Calculated properties

Compound & System & Theory & Remark & Result \\
\hline
an As dangling bond (backed by three Ga) near the interface of HfO2 on GaAs(110) & 1.2 Å into the GaAs from interface 2, the lower (110) face of GaAs against HfO2, total charge +1, reaction: As-H → bare As + H in a nearby bond & HSE06 + transition-state theory with a kT/h prefactor & one path at one site in one model; the bonds that change differ from those named; a carrier stays in the bands, so the reacting atoms have another charge; not checked against measurements & log10 k$_f$ (k$_f$ in s⁻¹, ZPE-corrected) at 125 °C -4.0; log10 k$_f$ (k$_f$ in s⁻¹, ZPE-corrected) at 400 °C 3.2; base-10 logarithm of the reverse rate constant (s⁻¹) including zero-point energy at 125 °C -4.1; base-10 logarithm of the reverse rate constant (s⁻¹) including zero-point energy at 400 °C 3.1 \\
Si₂Ge≡Si• defect at a HfO$_2$/SiO$_2$ dielectric on Si$_{0.75}$Ge$_{0.25}$(001) pseudomorphic to Si & 0.4 Å into the Si0.75Ge0.25 from interface 1, the upper (001) face of Si0.75Ge0.25 against SiO2, total charge 0, reaction: Si-H + H′2 → Si-H′ + HH′ & HSE06 + transition-state theory with a kT/h prefactor & one path at one site in one model; more than one step, with one saddle converged; this method missed its lab check & log10 k$_f$ (k$_f$ in s⁻¹, ZPE-corrected) at 125 °C -21.4; log10 k$_f$ (k$_f$ in s⁻¹, ZPE-corrected) at 400 °C -7.1; base-10 logarithm of the reverse rate constant (s⁻¹) including zero-point energy at 125 °C -17.6; base-10 logarithm of the reverse rate constant (s⁻¹) including zero-point energy at 400 °C -4.9 \\
oxygen vacancy close to the interface between amorphous SiO$_2$ and (-201) β-Ga$_2$O$_3$ & 2.9 Å into the β-Ga2O3 from interface 1, total charge 0, reaction: the O vacancy + H2 → 2 H on its cations & r²SCAN + transition-state theory with a kT/h prefactor & one path at one site in one model; not checked against measurements & log10 k$_f$ (k$_f$ in s⁻¹, ZPE-corrected) at 125 °C 8.6; log10 k$_f$ (k$_f$ in s⁻¹, ZPE-corrected) at 400 °C 10.6; base-10 logarithm of the reverse rate constant (s⁻¹) including zero-point energy at 125 °C -4.4; base-10 logarithm of the reverse rate constant (s⁻¹) including zero-point energy at 400 °C 2.9 \\
Si dangling bond with two Si and one O back bonds near the Si(001)/HfO$_2$ interface & 0.4 Å into the Si from interface 1, the upper (001) face of Si against HfO2, total charge 0, reaction: Si-H + H′2 → Si-H′ + HH′ & r²SCAN + transition-state theory with a kT/h prefactor & one path at one site in one model; the same calculation in HSE06 missed its lab check & log10 k$_f$ (k$_f$ in s⁻¹, ZPE-corrected) at 125 °C -12.6; log10 k$_f$ (k$_f$ in s⁻¹, ZPE-corrected) at 400 °C -1.9 \\
a regular Hf-O bond near the interface of HfSiO4 on Si(001) & 1.4 Å into the amorphous HfSiO4 from interface 1, the upper (001) face of Si against HfSiO4, total charge 0, reaction: Hf-O + H2 → Hf-H + H-O & RPBE + transition-state theory with a kT/h prefactor & one path at one site in one model; not checked against measurements & log10 k$_f$ (k$_f$ in s⁻¹, ZPE-corrected) at 125 °C -22.2; log10 k$_f$ (k$_f$ in s⁻¹, ZPE-corrected) at 400 °C -7.6; base-10 logarithm of the reverse rate constant (s⁻¹) including zero-point energy at 125 °C 10.1; base-10 logarithm of the reverse rate constant (s⁻¹) including zero-point energy at 400 °C 11.5 \\
DB_As (back bonds to 2 Ga + 1 Al) near the Al$_2$O$_3$/GaAs interface on the As-terminated (001) face of GaAs & 1.0 Å into the GaAs from interface 2, the lower As-terminated (001) face of GaAs against Al2O3, total charge 0, reaction: As-H → bare As + H on a nearby anion & HSE06 + transition-state theory with a kT/h prefactor & one path at one site in one model; not checked against measurements & log10 k$_f$ (k$_f$ in s⁻¹, ZPE-corrected) at 125 °C -9.4; log10 k$_f$ (k$_f$ in s⁻¹, ZPE-corrected) at 400 °C 0.0; base-10 logarithm of the reverse rate constant (s⁻¹) including zero-point energy at 125 °C 7.9; base-10 logarithm of the reverse rate constant (s⁻¹) including zero-point energy at 400 °C 10.2 \\
an O vacancy near the interface of orthorhombic Hf0.5Zr0.5O2(100) on amorphous SiO2 & 1.8 Å into the amorphous SiO2 from interface 1, total charge 0, reaction: Si-Si + HF → Si-F + H-Si & RPBE + transition-state theory with a kT/h prefactor & one path at one site in one model; an end point may not be fully relaxed; may include a change elsewhere in the stack; not checked against measurements & log10 k$_f$ (k$_f$ in s⁻¹, ZPE-corrected) at 125 °C -7.4; log10 k$_f$ (k$_f$ in s⁻¹, ZPE-corrected) at 400 °C 1.1 \\
near-interface oxygen vacancy in a-La$_2$O$_3$/a-SiO$_2$ & 1.2 Å into the amorphous SiO2 from interface 1, total charge 0, reaction: Si-Si + H2O → Si-OH + H-Si & r²SCAN + transition-state theory with a kT/h prefactor & one path at one site in one model; a route with other bond changes is lower; the reactants have a lower arrangement; not checked against measurements & log10 k$_f$ (k$_f$ in s⁻¹, ZPE-corrected) at 125 °C -5.6; log10 k$_f$ (k$_f$ in s⁻¹, ZPE-corrected) at 400 °C 2.2 \\
regular O atom near the interface of Al2O3 on cation-terminated In0.5Ga0.5As(001) & 0.8 Å into the amorphous Al2O3 from interface 2, the lower cation-terminated (001) face of In0.5Ga0.5As against Al2O3, total charge +1, reaction: H in a bond of the channel → H on the interface's O & HSE06 + transition-state theory with a kT/h prefactor & one path at one site in one model; the bonds that change differ from those named; not checked against measurements & log10 k$_f$ (k$_f$ in s⁻¹, ZPE-corrected) at 125 °C 1.9; log10 k$_f$ (k$_f$ in s⁻¹, ZPE-corrected) at 400 °C 6.6 \\
non-defective Si-O bond near the SiO$_2$-on-Si$_{0.75}$Ge$_{0.25}$(001) interface (Si$_{0.75}$Ge$_{0.25}$ strained to Si) & 0.8 Å into the amorphous SiO2 from interface 1, total charge 0, reaction: among the atoms of Si-O + HCl, a step that breaks Cl-H and forms Si-Cl and O-H & HSE06 + transition-state theory with a kT/h prefactor & one path at one site in one model; a more direct path may be much lower; not checked against measurements & log10 k$_f$ (k$_f$ in s⁻¹, ZPE-corrected) at 125 °C -4.4; log10 k$_f$ (k$_f$ in s⁻¹, ZPE-corrected) at 400 °C 2.9 \\
normal Al–O bond near the Al$_2$SiO$_5$/GaN interface on the (0001) face & 1.4 Å into the amorphous Al2SiO5 from interface 1, the Ga face, (0001), of GaN against Al2SiO5, total charge 0, reaction: among the atoms of Al-O + HF, a step that breaks O-H, O-Al, O-Al, Al-F, Al-O and Al-F and forms O-H, Al-O, Al-F and Al-O & r²SCAN + transition-state theory with a kT/h prefactor & one path at one site in one model; a more direct path may be much lower; an end point may not be fully relaxed; more than one step, with one saddle converged; not checked against measurements & log10 k$_f$ (k$_f$ in s⁻¹, ZPE-corrected) at 125 °C 1.7; log10 k$_f$ (k$_f$ in s⁻¹, ZPE-corrected) at 400 °C 6.5 \\
O vacancy near the SiO$_2$/GaN interface, polar faces of GaN & 6.1 Å into the amorphous SiO2 from interface 1, the Ga face, (0001), of GaN against SiO2, total charge 0, reaction: Si-Si + HF → Si-F + H-Si & HSE06 + transition-state theory with a kT/h prefactor & one path at one site in one model; may include a change elsewhere in the stack; not checked against measurements & log10 k$_f$ (k$_f$ in s⁻¹, ZPE-corrected) at 125 °C 0.6; log10 k$_f$ (k$_f$ in s⁻¹, ZPE-corrected) at 400 °C 5.9; base-10 logarithm of the reverse rate constant (s⁻¹) including zero-point energy at 125 °C -37.1; base-10 logarithm of the reverse rate constant (s⁻¹) including zero-point energy at 400 °C -16.4 \\
an In dangling bond (backed by two P and one O) near the interface of Al2O3 on In-terminated InP(001) & 0.4 Å into the InP from interface 2, the lower cation-terminated (001) face of InP against Al2O3, total charge 0, reaction: In• + HCl → In-Cl + H & HSE06 + transition-state theory with a kT/h prefactor & one path at one site in one model; the dangling bond's spin starts on another atom; the released atom ends up bonded, not free; may include a change elsewhere in the stack; not checked against measurements & log10 k$_f$ (k$_f$ in s⁻¹, ZPE-corrected) at 125 °C 10.8; log10 k$_f$ (k$_f$ in s⁻¹, ZPE-corrected) at 400 °C 11.9; base-10 logarithm of the reverse rate constant (s⁻¹) including zero-point energy at 125 °C -5.9; base-10 logarithm of the reverse rate constant (s⁻¹) including zero-point energy at 400 °C 2.0 \\
dangling bond of Ge3≡Ge• type near the Ge(001)/Al$_2$O$_3$ interface & 0.6 Å into the Ge from interface 2, the lower (001) face of Ge against Al2O3, total charge 0, reaction: among the atoms of Ge• + HCl, a step that breaks O-Al, Al-Cl, O-H and Al-Cl and forms Ge-Cl, Ge-H and Al-O & LC-ωPBE + transition-state theory with a kT/h prefactor & one path at one site in one model; a more direct path may be much lower; not checked against measurements & log10 k$_f$ (k$_f$ in s⁻¹, ZPE-corrected) at 125 °C -20.5; log10 k$_f$ (k$_f$ in s⁻¹, ZPE-corrected) at 400 °C -6.6; base-10 logarithm of the reverse rate constant (s⁻¹) including zero-point energy at 125 °C 4.6; base-10 logarithm of the reverse rate constant (s⁻¹) including zero-point energy at 400 °C 8.3 \\
V_O near the Si$_4$O$_5$N$_2$/Si(001) interface & 1.3 Å into the Si from interface 2, total charge 0, reaction: Si-Si + H2 → Si-H + H-Si & r²SCAN+rVV10 + transition-state theory with a kT/h prefactor & one path at one site in one model; not checked against measurements & log10 k$_f$ (k$_f$ in s⁻¹, ZPE-corrected) at 125 °C 1.1; log10 k$_f$ (k$_f$ in s⁻¹, ZPE-corrected) at 400 °C 6.1; base-10 logarithm of the reverse rate constant (s⁻¹) including zero-point energy at 125 °C -3.9; base-10 logarithm of the reverse rate constant (s⁻¹) including zero-point energy at 400 °C 3.2 \\
Ge dangling bond with two Ge and one O back bonds near the Ge(001)/HfO$_2$ interface & 0.4 Å into the Ge from interface 2, the lower (001) face of Ge against HfO2, total charge 0, reaction: Ge-H → bare Ge + H on a nearby anion & HISS + transition-state theory with a kT/h prefactor & one path at one site in one model; not checked against measurements & log10 k$_f$ (k$_f$ in s⁻¹, ZPE-corrected) at 125 °C 10.0; log10 k$_f$ (k$_f$ in s⁻¹, ZPE-corrected) at 400 °C 11.4; base-10 logarithm of the reverse rate constant (s⁻¹) including zero-point energy at 125 °C 0.7; base-10 logarithm of the reverse rate constant (s⁻¹) including zero-point energy at 400 °C 5.9 \\
an O vacancy near the interface of amorphous Al2O3 on amorphous InGa3Zn2O8 & 2.3 Å into the amorphous InGa3Zn2O8 from interface 2, total charge 0, reaction: the O vacancy + H2 → 2 H on its cations & r²SCAN + transition-state theory with a kT/h prefactor & one path at one site in one model; only one step of a longer route, starting from an intermediate; not checked against measurements & log10 k$_f$ (k$_f$ in s⁻¹, ZPE-corrected) at 125 °C 8.1; log10 k$_f$ (k$_f$ in s⁻¹, ZPE-corrected) at 400 °C 10.3; base-10 logarithm of the reverse rate constant (s⁻¹) including zero-point energy at 125 °C -4.1; base-10 logarithm of the reverse rate constant (s⁻¹) including zero-point energy at 400 °C 3.1 \\